Task: estimate the r²SCAN result for BaTl2O4 [Cmcm].
Answer: calculated bandgap 0.25 eV

In the lab, unstrained AlN (hexagonal) shows a band gap of 6.2 eV (300 K, direct).
Task: estimate the HSE12 result for rock-salt aluminum nitride (under uniaxial strain of -3% in the [110] direction, other dimensions fixed).
Answer: calculated bandgap 6.34 eV

Task: estimate the HSE result for Cu$_3$IrCd$_8$ [Pm$\bar{3}$m].
Answer: calculated bandgap 0.00 eV

Q: What does PBEsol+D3(BJ) give for Cs2CaSnO4 [P2/m]?
A: The calculated bandgap is 1.96 eV.

Task: estimate the HSE result for Sr$_2$Ca$_4$SeTe$_5$ [C2/m] (+1% [010] uniaxial strain).
Answer: calculated bandgap 2.35 eV

Task: estimate the HSE result for Ba3La6CoNi2 [P-31m].
Answer: calculated bandgap 0.00 eV

Q: What does HSE give for TaCu [Cmcm]?
A: The calculated bandgap is 0.00 eV.

Task: estimate the SCAN+rVV10 result for Ru$_4$Zn$_3$Sn [I4/mmm].
Answer: calculated bandgap 0.00 eV

Q: What does LDA (VWN) give for MgLa$_2$ [I4/mmm]?
A: The calculated bandgap is 0.00 eV.

Q: What does HSE give for Zr$_2$V$_2$SiGe [I4mm]?
A: The calculated bandgap is 0.00 eV.

Task: estimate the HSEsol result for In$_2$CaGe [Fm$\bar{3}$m] (at the lattice parameters of Li$_2$CaGe).
Answer: calculated bandgap 0.00 eV

Task: estimate the HSE result for H2Ca2O3 [P-3m1] (-1.6% uniaxial strain along [11-20]).
Answer: calculated bandgap 5.70 eV

Task: estimate the HSE result for Ta2WMo6 [C2/m] (-2% uniaxial strain along [001]).
Answer: calculated bandgap 0.00 eV

Q: What does r2SCAN+rVV10 give for Ni$_2$Cu$_2$Al$_3$ [I4mm] (+2.4% (001) biaxial strain)?
A: The calculated bandgap is 0.00 eV.

Q: What does GGA-PBEsol give for Ca$_2$GaSe$_4$ [P2$_1$/c]?
A: The calculated bandgap is 1.06 eV.

Task: estimate the GGA-PBEsol result for PdPt$_3$GeSi$_3$ [R3m].
Answer: calculated bandgap 0.00 eV

Q: What does mBEEF give for MgSc$_2$O$_4$ [Cmce] (at the lattice parameters of MgLu$_2$O$_4$)?
A: The calculated bandgap is 3.77 eV.

Q: What does HSE give for NiCuAl$_2$ [P4/mmm] (+2% (001) biaxial strain)?
A: The calculated bandgap is 0.00 eV.

Q: What does HISS give for TaMo$_3$Se$_6$Te$_2$ [Cm]?
A: The calculated bandgap is 0.00 eV.

Q: What does PBEsol+SOC give for Co$_3$PtN [P$\bar{4}$m2] (remark: not the ground state)?
A: The calculated bandgap is 0.00 eV.

Q: What does HSE give for Tl$_2$SrZn$_2$S$_4$ [C2/m]?
A: The calculated bandgap is 2.70 eV.

Task: estimate the GGA-PBEsol result for CrFe$_2$Rh [I$\bar{4}$m2] (remark: doubtful).
Answer: calculated bandgap 0.00 eV

Task: estimate the GGA-PBEsol result for TaMn$_4$Al$_3$ [P4/mmm].
Answer: calculated bandgap 0.00 eV

Q: What does optB88-vdW give for Sr2PtZn3Ga4 [P-4m2]?
A: The calculated bandgap is 0.00 eV.